First-principles data

CCSD(T)//ωB97X-D3(BJ) predicts that the gas-phase dissociative ionization e⁻ + AlMe2(SiCl3) → AlMe(SiCl3) + CH3⁺ + 2 e⁻ (remark: not checked against measurements) has a minimum energy thermochemically required for the reaction at 0 K of 13.29 eV.
r2SCAN-D4//ωB97X-D3(BJ) gives the gas-phase dissociative electron attachment e⁻ + NClBr2 → NClBr + Br⁻ (remark: not checked against measurements) a minimum energy thermochemically required for the reaction at 0 K of -2.37 eV.
CCSD(T)//ωB97X-D3(BJ) gives the reaction CH3OO(g) + e⁻ → O2⁻(g) + CH3(g) (parent molecule: methylperoxyl radical) (remark: not checked against measurements) a minimum energy thermochemically required for the reaction at 0 K of 0.90 eV.
CCSD(T)//ωB97X-D3(BJ) predicts that the gas-phase dissociative electron attachment e⁻ + AlH(NEtMe) → Al(NEtMe) + H⁻ (remark: not checked against measurements) has a minimum energy thermochemically required for the reaction at 0 K of 1.03 eV.
B2GP-PLYP-D3(BJ)//ωB97X-D3(BJ) predicts that the gas-phase dissociative ionization e⁻ + In(NHMe) → In⁺ + NHMe + 2 e⁻ (remark: not checked against measurements) has a minimum energy thermochemically required for the reaction at 0 K of 8.48 eV.
PBE0-D3(BJ)//ωB97X-D3(BJ) predicts that the dissociative attachment process e + CuFCl → F⁻ + CuCl in the gas phase (remark: not checked against measurements) has a minimum energy thermochemically required for the reaction at 0 K of 0.12 eV.
ωB97M-V//ωB97X-D3(BJ) gives the gas-phase dissociative ionization e⁻ + ZrOBr2 → ZrBr2 + O⁺ + 2 e⁻ (remark: not checked against measurements) a minimum energy thermochemically required for the reaction at 0 K of 21.35 eV.
CCSD(T)//ωB97X-D3(BJ) gives the gas-phase dissociative ionization e⁻ + MoCl(OMe) → MoCl + OCH3⁺ (rearranged) + 2 e⁻ (remark: not checked against measurements) a minimum energy thermochemically required for the reaction at 0 K of 10.81 eV.
PBE0-D3(BJ)//ωB97X-D3(BJ) gives the gas-phase dissociative ionization e⁻ + BMe2(OEt) → BMe2⁺ + OEt + 2 e⁻ (remark: not checked against measurements; a structure keeps a stray imaginary mode) a minimum energy thermochemically required for the reaction at 0 K of 11.64 eV.
CCSD(T)//ωB97X-D3(BJ) gives the gas-phase ion-pair formation e⁻ + C5Me5 → C10H14⁺ (SMILES C=C1C(C)=C(C)C(C)=C1C) + H⁻ + e⁻ (parent molecule: pentamethylcyclopentadienyl radical) (remark: not checked against measurements) a minimum energy thermochemically required for the reaction at 0 K of 8.66 eV.
PBE0-D3(BJ)//ωB97X-D3(BJ) predicts that the dissociative attachment process e + ZrO(OH) → O⁻ + Zr(OH) in the gas phase (remark: not checked against measurements) has a minimum energy thermochemically required for the reaction at 0 K of 6.36 eV.
B2GP-PLYP-D3(BJ)//ωB97X-D3(BJ) gives the gas-phase dissociative ionization e⁻ + Mg(NMe2)(OH) → Mg(OH) + NMe2⁺ + 2 e⁻ (remark: not checked against measurements; a ground state's spin is unsure; the ion is taken intact, though it has a lower isomer) a minimum energy thermochemically required for the reaction at 0 K of 11.65 eV.
B2GP-PLYP-D3(BJ)//ωB97X-D3(BJ) predicts that the production of OH⁻ plus RuO2(OH) by dissociative attachment of a free electron to vapor-phase RuO2(OH)2 (remark: not checked against measurements) has a minimum energy thermochemically required for the reaction at 0 K of 1.20 eV.
PBE0-D3(BJ)//ωB97X-D3(BJ) predicts that the gas-phase dissociative ionization e⁻ + AsH2(NH2) → AsH(NH2) + H⁺ + 2 e⁻ (remark: not checked against measurements) has a minimum energy thermochemically required for the reaction at 0 K of 16.42 eV.
B2GP-PLYP-D3(BJ)//ωB97X-D3(BJ) gives the gas-phase ion-pair formation e⁻ + AlMe(vinyl) → AlMe⁺ + C2H3⁻ + e⁻ (remark: not checked against measurements) a minimum energy thermochemically required for the reaction at 0 K of 9.35 eV.
CCSD(T)//ωB97X-D3(BJ) gives the gas-phase dissociative ionization e⁻ + Mo(CO)2(NO) → Mo(CO)2 + NO⁺ + 2 e⁻ (remark: not checked against measurements; some of this molecule's thresholds have a large triples correction; spin-contaminated; a ground state's spin is unsure) a minimum energy thermochemically required for the reaction at 0 K of 12.06 eV.
PBE0-D3(BJ)//ωB97X-D3(BJ) predicts that the gas-phase dissociative electron attachment e⁻ + MoCp2Br2 → MoCpBr2⁻ + Cp (remark: not checked against measurements) has a minimum energy thermochemically required for the reaction at 0 K of 0.82 eV.
PBE0-D3(BJ)//ωB97X-D3(BJ) gives the gas-phase dissociative ionization e⁻ + Te(NMe2)(OH) → Te(OH)⁺ + NMe2 + 2 e⁻ (remark: not checked against measurements) a minimum energy thermochemically required for the reaction at 0 K of 10.48 eV.
PBE0-D3(BJ)//ωB97X-D3(BJ) predicts that the gas-phase electron-impact dissociative ionization e + CrO2Cl2 → CrOCl2⁺ + O + 2e (remark: not checked against measurements; the double hybrid and the other functionals disagree) has a minimum energy thermochemically required for the reaction at 0 K of 14.10 eV.
ωB97M-V//ωB97X-D3(BJ) gives the gas-phase dissociative electron attachment e⁻ + Sb(iPr)Cl2 → SbCl2⁻ + iPr (remark: not checked against measurements; a ground state's spin is unsure) a minimum energy thermochemically required for the reaction at 0 K of 0.39 eV.
B2GP-PLYP-D3(BJ)//ωB97X-D3(BJ) gives the gas-phase dissociative ionization e⁻ + CoCp(C2H4) → CoCp + C2H4⁺ + 2 e⁻ (remark: not checked against measurements; spin-contaminated) a minimum energy thermochemically required for the reaction at 0 K of 11.62 eV.
r2SCAN-D4//ωB97X-D3(BJ) predicts that the gas-phase dissociative ionization e⁻ + TaF5(NCMe) → TaF4(NCMe) + F⁺ + 2 e⁻ (NCMe: acetonitrile) (remark: not checked against measurements) has a minimum energy thermochemically required for the reaction at 0 K of 23.83 eV.
ωB97M-V//ωB97X-D3(BJ) gives the gas-phase dissociative electron attachment e⁻ + AlMe(NMe2) → Al(NMe2) + CH3⁻ (remark: not checked against measurements) a minimum energy thermochemically required for the reaction at 0 K of 1.48 eV.
PBE0-D3(BJ)//ωB97X-D3(BJ) gives the reaction InF2I(g) + e⁻ → InFI⁻(g) + F(g) (remark: not checked against measurements) a minimum energy thermochemically required for the reaction at 0 K of 1.10 eV.
ωB97M-V//ωB97X-D3(BJ) predicts that the electron-impact fragmentation of CoBr(CO) gas into the cation Co(CO)⁺ and the atomic anion Br⁻ (remark: not checked against measurements) has a minimum energy thermochemically required for the reaction at 0 K of 7.48 eV.
PBE0-D3(BJ)//ωB97X-D3(BJ) predicts that the reaction AsH2(NCO)(g) + e⁻ → AsH2⁻(g) + NCO(g) (remark: not checked against measurements) has a minimum energy thermochemically required for the reaction at 0 K of 2.00 eV.
CCSD(T)//ωB97X-D3(BJ) predicts that the reaction MnOCl(g) + e⁻ → MnCl⁻(g) + O(g) (remark: not checked against measurements) has a minimum energy thermochemically required for the reaction at 0 K of 2.54 eV.
r2SCAN-D4//ωB97X-D3(BJ) gives the gas-phase electron-impact dissociative ionization e + GeH2I2 → GeH2I⁺ + I + 2e (remark: not checked against measurements) a minimum energy thermochemically required for the reaction at 0 K of 10.45 eV.
PBE0-D3(BJ)//ωB97X-D3(BJ) gives the electron-impact fragmentation of GeCl2(NH2) gas into the cation GeCl(NH2)⁺ and the atomic anion Cl⁻ (remark: not checked against measurements) a minimum energy thermochemically required for the reaction at 0 K of 7.93 eV.
ωB97M-V//ωB97X-D3(BJ) predicts that the gas-phase dissociative electron attachment e⁻ + GaF(OH)2 → Ga(OH)2 + F⁻ (remark: not checked against measurements) has a minimum energy thermochemically required for the reaction at 0 K of 1.97 eV.
r2SCAN-D4//ωB97X-D3(BJ) gives the gas-phase dissociative electron attachment e⁻ + HfCpH2 → HfCpH + H⁻ (remark: not checked against measurements; a ground state's spin is unsure; a structure keeps a stray imaginary mode) a minimum energy thermochemically required for the reaction at 0 K of 2.47 eV.
B2GP-PLYP-D3(BJ)//ωB97X-D3(BJ) predicts that the reaction NbFCl4(g) + e⁻ → NbCl4⁻(g) + F(g) (remark: not checked against measurements) has a minimum energy thermochemically required for the reaction at 0 K of 2.08 eV.